Simulation summary

Crystal & Space group & Theory & Result \\
\hline
monoclinic Cs4Nb3Si4O17 & C2/m & r2SCAN & atomic volume 15.6 Å³/atom \\
ZrRh2In2 & P-3m1 & r2SCAN & In 5p electron count per atom (filled states) 2.1; In 5p-band center vs. EF (occupied states) -3.00 eV \\